DFT results

WC predicts that La2FeAlO6 [#123] (remark: doubtful: it includes the strain energy of another functional's geometry) has an E_f of -3.12 eV/atom. PBE gives diindium pentatelluride [#87] an E_f of -0.23 eV/atom. Experiment gives In2Te5 (phase not stated) a formation enthalpy of -175.3 kJ/mol (298.15 K). vdW-DF gives GePb2C2 [#160] an E_f of 1.09 eV/atom. PET-MAD-S 1.6 (machine-learned potential) gives K2SnWF12 [#65] an E_f of -2.91 eV/atom. optB88-vdW predicts that lanthanum aluminium oxide [#74] has an E_f of -3.67 eV/atom. In experiments on LaAlO3 (perovskite, R-3c), the formation enthalpy is -1801.6 kJ/mol, or -3.7345 eV/atom (298 K). revPBE gives LiMg2Pt [Fm-3m] an E_f of -0.61 eV/atom. SevenNet-l3i5 (machine-learned potential) predicts that Hg2Zn5S6Se [#160] has an E_f of -0.58 eV/atom. SevenNet-l3i5 (machine-learned potential) predicts that Rb2PbCdCl6 [#123] has an E_f of -1.49 eV/atom.